First-principles data

dissociation step *CH3C(CH)CH2 → *CH3CCH + *CH2 on the (111) facet of Cu by harmonic transition-state theory on optB88-vdW//rev-vdW-DF2 (remark: the same calculation in rev-vdW-DF2 missed its lab check on barriers) -> log10 of the forward rate constant in s⁻¹ (200 °C) -2.5, log10 of the forward rate constant in s⁻¹ (300 °C) 0.2, log10 of the forward rate constant in s⁻¹ (400 °C) 2.2, log10 of the backward rate constant in s⁻¹ (300 °C, per site at unit coverages) 8.0
H elimination from cyclo[CH2CH2CH2CHCHCH]* on Mo(321) to give chd* + H*, chd: 1,3-cyclohexadiene by harmonic transition-state theory on optB88-vdW//rev-vdW-DF2 (remark: the same calculation in rev-vdW-DF2 missed its lab check on barriers) -> log10 of the forward rate constant in s⁻¹ (200 °C) 9.3, log10 of the forward rate constant in s⁻¹ (300 °C) 10.0, log10 of the forward rate constant in s⁻¹ (400 °C) 10.5, log10 of the backward rate constant in s⁻¹ (300 °C, per site at unit coverages) 4.4
the reaction Rh(CH2CHCH2)(CO)2* + H* → Rh(CO)2* + CH3CHCH2* on Rh(111) by harmonic transition-state theory on optB88-vdW//rev-vdW-DF2 (remark: the same calculation in rev-vdW-DF2 missed its lab check on barriers; DFT didn't follow the whole path) -> log10 of the forward rate constant in s⁻¹ (200 °C, per site at unit coverages) 0.2, log10 of the forward rate constant in s⁻¹ (300 °C, per site at unit coverages) 2.4, log10 of the forward rate constant in s⁻¹ (400 °C, per site at unit coverages) 3.9, log10 of the backward rate constant in s⁻¹ (300 °C, per site at unit coverages) 5.0
reaction vtms* → Si(CH3)3* + CH2CH* on Al-terminated θ-CuAl2(001), vtms: vinyltrimethylsilane, SiC5H12 by harmonic transition-state theory on r²SCAN+rVV10//rev-vdW-DF2 (remark: the same calculation in rev-vdW-DF2 missed its lab check on barriers) -> log10 of the forward rate constant in s⁻¹ (200 °C) -1.4, log10 of the forward rate constant in s⁻¹ (300 °C) 1.0, log10 of the forward rate constant in s⁻¹ (400 °C) 2.7, log10 of the backward rate constant in s⁻¹ (300 °C, per site at unit coverages) 1.6, log10 of the reaction probability per collision from the gas (300 °C) -2.5
the reaction NH3* + O* → NH2* + OH* on Ru(0001) precovered with 11.8 O per nm², 1.02 nm² cell by harmonic transition-state theory on rev-vdW-DF2 (remark: this method missed its lab check on clean surfaces' barriers) -> log10 of the forward rate constant in s⁻¹ (200 °C, per site at unit coverages) -6.3, log10 of the forward rate constant in s⁻¹ (300 °C, per site at unit coverages) -3.0, log10 of the forward rate constant in s⁻¹ (400 °C, per site at unit coverages) -0.7, log10 of the backward rate constant in s⁻¹ (300 °C, per site at unit coverages) 5.2
reaction Co(CO)3(NO)* → Co(CO)3* + NO* on Co/Si-terminated CoSi(100) precovered with 6.8 Cl per nm², cell cross-section 1.17 nm^2 by harmonic transition-state theory on rev-vdW-DF2 (remark: this method missed its lab check on clean surfaces' barriers; the surface itself rearranges; a bond is so stretched that an adsorbate may be little more than its pieces; the layer rearranges into a higher form than its reference, and a lower one may exist; may be too fast, as any rise to the separated fragments isn't counted) -> log10 of the forward rate constant in s⁻¹ (200 °C) -0.9, log10 of the forward rate constant in s⁻¹ (300 °C) 1.5, log10 of the forward rate constant in s⁻¹ (400 °C) 3.2
C2H5* → CH3* + CH2* on the Si-terminated ZrSi2(021) surface (c < a < b) by harmonic transition-state theory on RPBE//rev-vdW-DF2 -> log10 of the forward rate constant in s⁻¹ (200 °C) -10.7, log10 of the forward rate constant in s⁻¹ (300 °C) -6.5, log10 of the forward rate constant in s⁻¹ (400 °C) -3.5, log10 of the backward rate constant in s⁻¹ (300 °C, per site at unit coverages) -7.5
reaction CH2CO* + O* → CHCO* + OH* on the Ni(111) surface by harmonic transition-state theory on optB88-vdW//rev-vdW-DF2 (remark: the same calculation in rev-vdW-DF2 missed its lab check on barriers) -> log10 of the forward rate constant in s⁻¹ (200 °C, per site at unit coverages) 2.7, log10 of the forward rate constant in s⁻¹ (300 °C, per site at unit coverages) 4.5, log10 of the forward rate constant in s⁻¹ (400 °C, per site at unit coverages) 5.8, log10 of the backward rate constant in s⁻¹ (300 °C, per site at unit coverages) 2.8
the reaction CCCCC* → CCCC* + C* on Si-terminated PtSi(011) (axes b < a < c) by harmonic transition-state theory on optB88-vdW//rev-vdW-DF2 (remark: the same calculation in rev-vdW-DF2 missed its lab check on barriers; a much lower path may exist) -> log10 of the forward rate constant in s⁻¹ (200 °C) -11.0, log10 of the forward rate constant in s⁻¹ (300 °C) -6.8, log10 of the forward rate constant in s⁻¹ (400 °C) -3.9, log10 of the backward rate constant in s⁻¹ (300 °C, per site at unit coverages) 1.3
the reaction C2H6* → 2 CH3* on Hf/N-terminated HfN(100) by harmonic transition-state theory on optB88-vdW//rev-vdW-DF2 (remark: the same calculation in rev-vdW-DF2 missed its lab check on barriers; the program warned about an electronic state) -> log10 of the forward rate constant in s⁻¹ (200 °C) -9.5, log10 of the forward rate constant in s⁻¹ (300 °C) -5.7, log10 of the forward rate constant in s⁻¹ (400 °C) -3.0, log10 of the backward rate constant in s⁻¹ (300 °C, per site at unit coverages) -13.6, log10 of the reaction probability per collision from the gas (300 °C) -17.4
elementary step *TiNF → *TiN + *F over N/Ti-terminated TiN(100) by harmonic transition-state theory on RPBE//rev-vdW-DF2 -> log10 of the forward rate constant in s⁻¹ (200 °C) -5.7, log10 of the forward rate constant in s⁻¹ (300 °C) -2.5, log10 of the forward rate constant in s⁻¹ (400 °C) -0.3, log10 of the backward rate constant in s⁻¹ (300 °C, per site at unit coverages) 5.2
the reaction C2H5* → C2H4* + H* on Si-terminated IrSi(011) (axes b < a < c) by harmonic transition-state theory on optB88-vdW//rev-vdW-DF2 (remark: the same calculation in rev-vdW-DF2 missed its lab check on barriers) -> log10 of the forward rate constant in s⁻¹ (200 °C) -0.4, log10 of the forward rate constant in s⁻¹ (300 °C) 2.0, log10 of the forward rate constant in s⁻¹ (400 °C) 3.6, log10 of the backward rate constant in s⁻¹ (300 °C, per site at unit coverages) 7.2
the reaction Ir(CH3C(O)CC(CH3)O)* → Ir* + CH3C(O)CC(CH3)O* on Ir(211) by harmonic transition-state theory on optB88-vdW//rev-vdW-DF2 (remark: the same calculation in rev-vdW-DF2 missed its lab check on barriers; no saddle, and the path may rise further) -> log10 of the forward rate constant in s⁻¹ (200 °C) 7.9, log10 of the forward rate constant in s⁻¹ (300 °C) 8.7, log10 of the forward rate constant in s⁻¹ (400 °C) 9.3, log10 of the backward rate constant in s⁻¹ (300 °C, per site at unit coverages) 6.0
HCO(a) → CH(a) + O(a) on the Si-terminated (10-12) face of TaSi2 by harmonic transition-state theory on RPBE//rev-vdW-DF2 -> log10 of the forward rate constant in s⁻¹ (200 °C) 10.7, log10 of the forward rate constant in s⁻¹ (300 °C) 11.1, log10 of the forward rate constant in s⁻¹ (400 °C) 11.5
the reaction cyclo[CH(SiI)CHCHCHCH]* → (Cp)* + SiI* on Ni-terminated δ-Ni2Si(100) (axes b < a < c) by harmonic transition-state theory on r²SCAN+rVV10//rev-vdW-DF2 (remark: the same calculation in rev-vdW-DF2 missed its lab check on barriers) -> log10 of the forward rate constant in s⁻¹ (200 °C) 7.1, log10 of the forward rate constant in s⁻¹ (300 °C) 8.2, log10 of the forward rate constant in s⁻¹ (400 °C) 9.0
surface reaction Al(acac)(CH3)(ads) → Al(CH3)(ads) + acac(ads) on Al3Sc(111) with Al/Sc termination, acac: acetylacetonate by harmonic transition-state theory on r²SCAN+rVV10//rev-vdW-DF2 (remark: the same calculation in rev-vdW-DF2 missed its lab check on barriers; DFT didn't follow the whole path) -> log10 of the forward rate constant in s⁻¹ (200 °C) 7.3, log10 of the forward rate constant in s⁻¹ (300 °C) 8.2, log10 of the forward rate constant in s⁻¹ (400 °C) 8.8, log10 of the backward rate constant in s⁻¹ (300 °C, per site at unit coverages) 7.7
elementary step SiHBr3* → SiHBr2* + Br* on the Si-terminated (210) surface of TiSi (cell with b < c < a) by harmonic transition-state theory on r²SCAN+rVV10//rev-vdW-DF2 (remark: the same calculation in rev-vdW-DF2 missed its lab check on barriers; it probably has a faster way to split) -> log10 of the forward rate constant in s⁻¹ (200 °C) 10.2, log10 of the forward rate constant in s⁻¹ (300 °C) 10.6, log10 of the forward rate constant in s⁻¹ (400 °C) 10.9, log10 of the backward rate constant in s⁻¹ (300 °C, per site at unit coverages) 4.5, log10 of the reaction probability per collision from the gas (300 °C) 0.0
C2H6* dissociation to 2 CH3* on the Si termination of NiSi2(111) by harmonic transition-state theory on RPBE//rev-vdW-DF2 (remark: the reactant is unbound in this method, so this means little) -> log10 of the forward rate constant in s⁻¹ (200 °C) -10.1, log10 of the forward rate constant in s⁻¹ (300 °C) -6.1, log10 of the forward rate constant in s⁻¹ (400 °C) -3.3
reaction 2 NH2* → NH3* + NH* on N-terminated ε-TaN(10-11) by harmonic transition-state theory on optB88-vdW//rev-vdW-DF2 (remark: the same calculation in rev-vdW-DF2 missed its lab check on barriers) -> log10 of the forward rate constant in s⁻¹ (200 °C, per site at unit coverages) -0.4, log10 of the forward rate constant in s⁻¹ (300 °C, per site at unit coverages) 1.9, log10 of the forward rate constant in s⁻¹ (400 °C, per site at unit coverages) 3.5, log10 of the backward rate constant in s⁻¹ (300 °C, per site at unit coverages) 6.0
elementary step Nb(CH3)3Cl2(ads) + H(ads) → Nb(CH3)2Cl2(ads) + CH4(ads) on the Si-terminated (10-12) surface of NbSi2 by harmonic transition-state theory on optB88-vdW//rev-vdW-DF2 (remark: the same calculation in rev-vdW-DF2 missed its lab check on barriers) -> log10 of the forward rate constant in s⁻¹ (200 °C, per site at unit coverages) 4.9, log10 of the forward rate constant in s⁻¹ (300 °C, per site at unit coverages) 6.4, log10 of the forward rate constant in s⁻¹ (400 °C, per site at unit coverages) 7.5
SiHBr2(a) → SiHBr(a) + Br(a) on the Si-terminated (110) face of Mo3Si by harmonic transition-state theory on rev-vdW-DF2 (remark: this method missed its lab check on barriers) -> log10 of the forward rate constant in s⁻¹ (200 °C) 10.6, log10 of the forward rate constant in s⁻¹ (300 °C) 10.9, log10 of the forward rate constant in s⁻¹ (400 °C) 11.1, log10 of the backward rate constant in s⁻¹ (300 °C, per site at unit coverages) 10.1
reaction Mo((CH3)3CN)2(N(CH3)2)(NH2)* → Mo((CH3)3CN)2(N(CH3)2)* + NH2* on Mo/N-terminated β-Mo2N(001) by harmonic transition-state theory on RPBE//rev-vdW-DF2 (remark: the program warned about an electronic state) -> log10 of the forward rate constant in s⁻¹ (200 °C) 4.1, log10 of the forward rate constant in s⁻¹ (300 °C) 5.7, log10 of the forward rate constant in s⁻¹ (400 °C) 6.9, log10 of the backward rate constant in s⁻¹ (300 °C, per site at unit coverages) 8.7
the reaction SiHN(CH3)2* → SiN(CH3)2* + H* on Ru/Si-terminated CsCl-type RuSi(110) by harmonic transition-state theory on rev-vdW-DF2 (remark: this method missed its lab check on barriers) -> log10 of the forward rate constant in s⁻¹ (200 °C) 11.3, log10 of the forward rate constant in s⁻¹ (300 °C) 12.0, log10 of the forward rate constant in s⁻¹ (400 °C) 12.4, log10 of the backward rate constant in s⁻¹ (300 °C, per site at unit coverages) 10.4
reaction cyclo[CH2CH2CH2CH2CH]* → cyclo[CH2CH2CH2CHCH]* + H* on Al-terminated RuAl(100) by harmonic transition-state theory on optB88-vdW//rev-vdW-DF2 (remark: the same calculation in rev-vdW-DF2 missed its lab check on barriers) -> log10 of the forward rate constant in s⁻¹ (200 °C) 3.0, log10 of the forward rate constant in s⁻¹ (300 °C) 4.8, log10 of the forward rate constant in s⁻¹ (400 °C) 6.1, log10 of the backward rate constant in s⁻¹ (300 °C, per site at unit coverages) 6.2